Computed values

crystal	system	method	remark	result
molybdenum (110) surface with an ordered (2×1) oxygen adlayer in three-fold hollows at half-monolayer coverage	reaction H2 → H* + H* (with one H going to the surface's O), 1.12 nm² supercell	RPBE//r²SCAN+rVV10	r2SCAN+rVV10 missed its lab check on barriers	surface reaction barrier starting from the adsorbed state 0.66 eV; ΔE‡ relative to the separated reactants 0.88 eV
clean Ge(001)-(2×1) with a top layer of Si	reaction SiH3CH3(g) → SiH2CH3* + H* (dissociative adsorption) at the two atoms of one dimer (bare Si and bare Si), 2.56 nm² surface cell	r²SCAN+rVV10	this method missed its lab check on barriers	barrier height referenced to the adsorbed state 0.27 eV; ΔETS with reactants at infinite separation as reference -0.33 eV; Ea,rev 2.02 eV; energetic span of the reaction path (largest rise from any state to a later one) 0.27 eV
Ru (0001), bare	reaction MeSH → CH3S* + H* (MeSH = methanethiol), 1.01 nm² supercell	rev-vdW-DF2//r²SCAN+rVV10	r2SCAN+rVV10 missed its lab check on barriers	surface reaction barrier starting from the adsorbed state 0.18 eV; ΔE‡ relative to the separated reactants -1.39 eV
amorphous Si3N4 with 4.3 NH2 and 4.3 NH per 100 Å² of surface	reaction C7H5O2* + H* → C6H6 + CO2* at a full inhibitor layer of benzoic acid (bound by PhCOOH + NH2* → C7H5O2* + NH3; 4.3 per nm²), 1.16 nm² supercell	optB88-vdW//r²SCAN+rVV10	r2SCAN+rVV10 missed its lab check on layers' densities and losses; its edge-sharing tetrahedra may be unusually reactive; one patch of a glass that a learned potential made; the slab has a lower form	activation energy 3.66 eV; ΔEr (products adsorbed on the surface) 0.29 eV; E_rxn, separated final state 0.99 eV; energy of desorption of the volatile product 0.69 eV
a-Al2O3 surface, no adsorbates	ligand transfer O* + SO2Cl2 → O-SO2Cl* + Cl*, which hands Cl to a top Al atom (originally bonded to 3 O), 1.11 nm² surface cell	RPBE//r²SCAN+rVV10	not checked against measurements; a higher saddle may lie on the way; one patch of a glass that a learned potential made	E(TS) − E(adsorbed state) 0.32 eV; saddle-point energy relative to the separated reactants 0.51 eV; reverse reaction barrier 2.14 eV; effective barrier, defined as the largest rise from any state to a later state 0.51 eV
Si(111), with one H on each top Si atom	etch step (*Si)3Si(OH) + HF(g) → (*Si)2SiF(OH) + *SiH (HF breaking the Si-Si back bond), 1.15 nm² cell	rev-vdW-DF2//r²SCAN+rVV10	r2SCAN+rVV10 missed its lab check on barriers	E_act (adsorbed reactants → TS) 1.77 eV; saddle-point energy relative to the separated-reactant asymptote 1.35 eV; Ea,rev 1.79 eV
methylated amorphous SiO2 (a model of SiOCH), with 2.8 Si-CH3 and 1.4 OH per nm², carrying the product of O-H* + MoOCl4 → O-MoOCl3* + HCl	reaction MoOCl3* + H2 → MoHOCl2* + HCl, 1.45 nm² cell	ωB97M-V//r²SCAN+rVV10	not checked against measurements; one patch of a glass that a learned potential made; the reference surface relaxed to a lower form; the slab may have a lower form	surface reaction barrier starting from the adsorbed state 1.29 eV; ΔE‡ relative to the separated reactants 1.21 eV; ΔE, separated reactants → adsorbed products 0.30 eV; reaction energy from the separated reactants to the separated products 0.53 eV; energy of desorption of the volatile product 0.23 eV
Ge(100)-(2×1), with one H on each dimer atom	reaction Ge-H* + InMe3 → Ge-InMe2* + CH4 (ligand exchange on a hydrogen-ended surface), 1.28 nm² cell	r²SCAN+rVV10	not checked against measurements	barrier height referenced to the adsorbed state 0.84 eV; ΔETS with reactants at infinite separation as reference 0.27 eV; barrier for the back reaction of the adsorbed products 1.93 eV; overall kinetic barrier for reaction and desorption (largest cumulative climb between any state and a later one) 0.84 eV
bare Cu(111)	reaction SiMe2(NMe2)2 → SiMe2(NMe2)* + NMe2* (SiMe2(NMe2)2 = bis(dimethylamino)dimethylsilane), 0.88 nm² cell	r²SCAN+rVV10	this method missed its lab check on barriers; a lower path may exist; crowded by its periodic images	surface reaction barrier starting from the adsorbed state 1.39 eV; ΔE‡ relative to the separated reactants 0.23 eV
bare W(110) facet	reaction H2O → OH* + H* (dissociative adsorption), 1.13 nm² surface cell	RPBE//r²SCAN+rVV10	r2SCAN+rVV10 missed its lab check on barriers	barrier height referenced to the adsorbed state 0.62 eV; ΔETS with reactants at infinite separation as reference 0.30 eV; Ea,rev 1.59 eV
otherwise clean (001) surface of GaAs in the β2(2×4) structure	reaction H2(g) + CH3* → H* + CH4(g) (exchange with a surface group; the molecule's H atom bonds to the surface group's C atom, and the rest of the molecule stays on the surface) at a surface Ga atom at the trench's edge, neighbouring As capped by H, 2.55 nm² simulation cell	ωB97M-V//r²SCAN+rVV10	not checked against measurements	barrier height referenced to the adsorbed state 2.52 eV; ΔETS with reactants at infinite separation as reference 2.40 eV; barrier for the back reaction of the adsorbed products 2.94 eV; overall kinetic barrier for reaction and desorption (largest cumulative climb between any state and a later one) 2.52 eV
bare C54-TiSi2(001)	reaction Ru(tmm)(CO)3 → Ru(CO)3* + tmm* (Ru(tmm)(CO)3 = tricarbonyl(trimethylenemethane)ruthenium), 1.57 nm² cell	rev-vdW-DF2//r²SCAN+rVV10	r2SCAN+rVV10 missed its lab check on barriers; from a constrained structure, not a true saddle; the slab has a lower form	surface reaction barrier starting from the adsorbed state 0.26 eV; ΔE‡ relative to the separated reactants -2.45 eV
Au(111) with a terrace F coverage of 7.7 nm⁻²	etch step *AuF + *F → AuF2(g) (the Au is an adatom, and takes F from the terrace), 1.16 nm² surface cell	rev-vdW-DF2//r²SCAN+rVV10	not checked against measurements; the initial surface has a lower form	activation barrier 0.05 eV
otherwise H-covered Si0.75Ge0.25(001)-2×1, strained to the lattice of Si (−1.0%)	reaction Cl* + H* → HCl(g) (recombinative desorption) at the two atoms of one dimer (Ge-Cl and Ge-H), 2.36 nm² cell	r²SCAN+rVV10	this method missed its lab check on barriers; one random arrangement of the alloy	activation barrier 1.87 eV; barrier for the back reaction of the adsorbed products 0.00 eV; overall kinetic barrier for reaction and desorption (largest cumulative climb between any state and a later one) 2.17 eV
clean mixed-dimer GaP(001)-(2×4) surface	reaction In(CH3)3(g) → In(CH3)2* + CH3* (dissociative adsorption; In(CH3)2 goes to the P atom and CH3 to the Ga atom) at the two atoms of one dimer (bare Ga and bare P), 2.36 nm² surface cell	r²SCAN+rVV10	this method missed its lab check on barriers; a lower path may exist; no saddle was found	activation barrier from the start of the path 0.00 eV
Cu2O(100) with bridging OH at an areal density of 5.6/nm², standing in for copper's native oxide	reaction Ru(PhEt)(Et-chd) → C16H21Ru* + H* (by C-H scission; Ru(PhEt)(Et-chd) = (1-ethyl-1,4-cyclohexadiene)(ethylbenzene)ruthenium), 1.43 nm² supercell	HSE06-D3(BJ)//r²SCAN+rVV10	r2SCAN+rVV10 missed its lab check on barriers; a lower path may exist; crowded by its periodic images	surface reaction barrier starting from the adsorbed state 1.79 eV; ΔE‡ relative to the separated reactants 0.44 eV
Al(111) with 0.9 I per nm² on its terrace	etch step *AlI + *I → AlI2(g) (the Al is an adatom, and takes I from the terrace), 1.10 nm² cell	RPBE//r²SCAN+rVV10	not checked against measurements; the saddle may be that of another motion	activation barrier 0.02 eV; ETS − E_products(ads) 0.25 eV
clean TiN(100)	reaction MoOCl4 → MoOCl3* + Cl* at a full inhibitor layer of pyridine (bound by pyridine → C5H4N* + ½ H2; 4.5 per nm²), 1.78 nm² supercell	r²SCAN+rVV10	not checked against measurements; its electronic state is in doubt; the adsorbed precursor is ionized, so this holds only at about one per cell	surface reaction barrier starting from the adsorbed state 0.87 eV
Pt (111), bare	reaction BuSH → SBu* + H* (by S-H scission; BuSH = butanethiol), 1.07 nm² supercell	r²SCAN+rVV10	this method missed its lab check on barriers; its electronic state is in doubt	surface reaction barrier starting from the adsorbed state 0.20 eV; ΔE‡ relative to the separated reactants -1.79 eV
amorphous Si2N2O with 1.7 NH2, 3.4 OH and 3.4 NH per nm²	reaction O-H* + Hf(NMe2)4 → O-Hf(NMe2)3* + HNMe2 (with further changes of bonds; Hf(NMe2)4 = tetrakis(dimethylamido)hafnium), 1.18 nm² cell	ωB97M-V//r²SCAN+rVV10	r2SCAN+rVV10 missed its lab check on barriers; crowded by its periodic images; its edge-sharing tetrahedra may be unusually reactive; one patch of a glass that a learned potential made; the adsorbed molecule has a nearly broken bond; the slab has a lower form	surface reaction barrier starting from the adsorbed state 0.00 eV
hydroxylated monoclinic HfO2(-111), with 2.3 terminal OH and 2.3 bridging OH per nm²	reaction O-H* + Hf(MeCp)2Me(OMe) → O-Hf(MeCp)Me(OMe)* + MeCpH (first ligand exchange), 1.31 nm² cell	rev-vdW-DF2//r²SCAN+rVV10	r2SCAN+rVV10 missed its lab check on barriers; a higher saddle may lie on the way; crowded by its periodic images	barrier height referenced to the adsorbed state 1.12 eV; ΔETS with reactants at infinite separation as reference 0.04 eV; barrier for the back reaction of the adsorbed products 1.89 eV; overall kinetic barrier for reaction and desorption (largest cumulative climb between any state and a later one) 1.12 eV
amorphous Ta2O5 with 4.7 OH per 100 Å² of surface	reaction C4H12NOSi* + H2O → C4H13NOSi + OH* at a full inhibitor layer of bis(dimethylamino)dimethylsilane (bound by SiMe2(NMe2)2 + H* → SiC4H12N* + C2H7N; 3.1 per nm²), 1.27 nm² supercell	optB88-vdW//r²SCAN+rVV10	r2SCAN+rVV10 missed its lab check on layers' densities and losses; a lower path may exist; one patch of a glass that a learned potential made; the products lie above the transition state; the slab has a lower form	surface reaction barrier starting from the adsorbed state 0.67 eV; ΔE‡ relative to the separated reactants 0.02 eV
clean Si(001)-2×1, with one Sb atom in the nearest like top site that isn't bonded to the site	reaction BH3(g) → BH2* + H* (dissociative adsorption) at the two atoms of one dimer (bare Si and bare Si), 2.36 nm² cell	RPBE//r²SCAN+rVV10	r2SCAN+rVV10 missed its lab check on barriers	barrier height referenced to the adsorbed state 0.07 eV; ΔETS with reactants at infinite separation as reference -1.60 eV; Ea,rev 0.06 eV